Simulation summary

In2Al2BAs5 (space group Cm) / GLLB-SC / calculated E_gap: 0.8 eV